{"formula": "wurtzite ZnS", "sg": "P63mc", "case": "(11-20) slab, t_film = 9.5 Å", "xc": "PBEsol", "mean NN distance [Å]": 2.277, "film thickness t from the outermost nuclear positions [Å]": 7.818, "shortest interatomic distance d_min [Å]": 2.233}
{"formula": "VInB2O6", "sg": "R-3", "xc": "PBE", "mass density [g/cm^3]": 4.695, "mean NN distance [Å]": 1.535, "a-axis lattice constant [Å]": 4.776, "c-axis lattice parameter [Å]": 15.22, "average distance between In and its 6 nearest neighbours [Å]": 2.210, "average distance between V and its 6 nearest neighbours [Å]": 2.041}
{"formula": "ordered Si0.5Ge0.5", "sg": "P21/m", "case": "neutral Si on the Ge site (next to 1 Ge and 3 Si), biaxial ε∥ = +2% in (001) ({110} in cubic indices), 64 atoms/cell", "xc": "GFN1-xTB (tight binding)", "calculated energy gap between occupied and unoccupied states [eV]": 0.099}
{"formula": "RhPb2", "sg": "I4/mcm", "case": "(101) slab, t_film = 11.0 Å", "xc": "optB88-vdW", "electron work function [eV]": 4.12}
{"formula": "Ge6SiC", "sg": "P3m1", "case": "(11-20) slab, t_film = 9.6 Å", "xc": "PBE", "specific surface energy [J/m^2]": 0.63}
{"formula": "CoAl2", "sg": "I4/mmm", "case": "(001) surface, 4.1 Å film", "xc": "PBEsol", "electronic density of states near the Fermi level (within about 0.2 eV) [states/eV per atom]": 1.282}
{"formula": "LaScTaNbO8", "sg": "Cm", "xc": "r2SCAN", "remark": "doubtful: it includes the strain energy of another functional's geometry", "enthalpy of mixing ΔH_mix from the Cm end members LaScTa2O8 and LaScNb2O8 [meV atom⁻¹]": 0.488}
{"formula": "CoRuCu2Al8", "sg": "I4/mmm", "xc": "PET-OMat-S (machine-learned potential)", "bulk modulus B0 [GPa]": 102}
{"formula": "Cd2MgSe3", "sg": "I-4m2", "xc": "PBEsol", "a-axis lattice constant [Å]": 4.282, "c-axis lattice parameter [Å]": 18.00, "mass density [g/cm^3]": 4.889, "mean NN distance [Å]": 2.603, "shortest interatomic distance d_min [Å]": 2.572}
{"formula": "WMo2", "sg": "I4/mmm", "case": "(110) slab, t_film = 11.1 Å", "xc": "optB88-vdW", "electron work function [eV]": 4.90}
{"formula": "CaCo2As2", "case": "(101) film, thickness: approx. 7 Å, indexing: ordered cell", "xc": "LDA", "electronic density of states near the Fermi level (within about 0.2 eV) [states/eV per atom]": 0.579, "largest atomic spin magnetic moment [μB]": 0.001}
{"formula": "Ti2VMoSi8", "sg": "C222", "xc": "PET-OMat-S (machine-learned potential)", "G_Hill [GPa]": 123.7, "VRH Young's modulus [GPa]": 297.3, "largest normal-mode wavenumber at the simulation cell's Brillouin-zone center [1/cm]": 452.0, "enthalpy of mixing ΔH_mix from the F222 end members TiMoSi4 and TiVSi4 [meV atom⁻¹]": -2.123, "ν (Hill average)": 0.202, "longitudinal acoustic velocity (polycrystalline average) [km s⁻¹]": 8.357}